Computed values

Crystal	Space group	Case	experimental value	Functional	Remark	Result
hexagonal SbSe₄V	P6̄m2	substitutional W impurity at the vanadium site, substitution level 1/4	-	SevenNet-0 (machine-learned potential)	doubtful: it includes the strain energy of another functional's geometry	energy of substitution 0.3 eV
antifluorite Mg2Ge	Fm-3m	(111) surface, 18.4 Å film	bulk Mg2Ge (Fm-3m): smallest direct gap 1.64 eV	DFT-PBE	-	calculated lowest direct bandgap 0.858 eV
Mo3TlSe3	P63/m	-	-	MACE-MPA-0 (machine-learned potential)	-	atomic volume 24 Å^3/atom
rhombohedral PbHgS₂ (lead mercury sulfide)	R3m	(112̄0) slab, 6.1 Å thick film	-	DFT (r2SCAN)	-	valence band maximum below the vacuum level 5.5 eV